Calculated properties

Formula & Functional & Remark & Insulator density [g/cm^3] & Insulator ε$_{∞}$ \\
\hline
interface between a-Si$_{0.6}$Nb$_{0.4}$O$_{2.2}$ and GaN & r2SCAN & a learned potential made the glass & 2.787 & 2.722 \\
interface between a-Zr$_{0.8}$Y$_{0.2}$O$_{1.63}$N$_{0.18}$ and GaN & r2SCAN & a learned potential made the glass & 5.250 & 4.715 \\
amorphous Hf0.8Sc0.2O1.9 on 4H-SiC & r2SCAN & a learned potential made the glass & 7.743 & 3.948 \\
amorphous Zn0.7Zr0.3O0.79N0.34 on GaN & r2SCAN & a learned potential made the glass & 5.260 & 4.838 \\
interface between a-Ho$_{0.9}$Ge$_{0.1}$O$_{1.55}$ and 1L WSe$_{2}$ & r2SCAN & a learned potential made the glass; this method failed its lab check & 8.134 & 3.714 \\
amorphous Hf0.7La0.3O1.59N0.18 on GaN & r2SCAN & a learned potential made the glass & 8.121 & 4.335 \\
interface between a-B$_{0.6}$Nb$_{0.4}$O$_{1.9}$ and InGaSb$_{2}$ & r2SCAN & a learned potential made the glass; this method failed its lab check & 2.667 & 2.859 \\
interface between a-Si$_{0.9}$Ti$_{0.1}$O$_{1.71}$N$_{0.19}$ and Si$_{3}$Ge & r2SCAN & a learned potential made the glass; this method failed its lab check & 2.327 & 2.421 \\
amorphous Dy2Hf2O7 on GaN & r2SCAN & a learned potential made the glass & 8.790 & 3.996 \\
amorphous Zn0.8Al0.2O1.1 on GaN & r2SCAN & a learned potential made the glass & 4.559 & 3.520 \\
interface between a-P$_{0.7}$Al$_{0.3}$O$_{1.89}$N$_{0.21}$ and GaN & r2SCAN & a learned potential made the glass & 2.204 & 2.189 \\
amorphous Hf0.6Si0.4O2 on 4H-SiC & r2SCAN & a learned potential made the glass & 5.675 & 3.046 \\